Simulation summary

crystal	symmetry	system	method	result	expt.
InGa2P3	C222_1	-	DFT-PBEsol	formation energy -0.3 eV/atom	-
Mn3Ga	P2_1/m	(010)-plane biaxial strain: +0.5%	DFT-PBE	unit-cell edge length a 5.059 angstrom; unit-cell parameter b 4.210 angstrom; unit cell dimension c 5.342 angstrom; density 7.769 g/cm³; mean NN distance 2.485 angstrom; shortest Ga nearest-neighbour distance 2.529 angstrom	unstrained Mn3Ga (tetragonal, I4/mmm): density 7184 kg/m³ (300 K, from X-ray cell)
Bi2Sb2P3Br3	Cm	-	DFT (r2SCAN)	electronic DOS in a window of about ±0.2 eV centered on the Fermi energy 0.266 states/eV per atom	-